Simulation summary

Na4MgFe3F12 (Im-3m, #229) by r2SCAN meta-GGA → theoretical gap between occupied and unoccupied bands at the sampled k-points (may overestimate the band gap, reported as 0 below 0.1 eV) 0.74 eV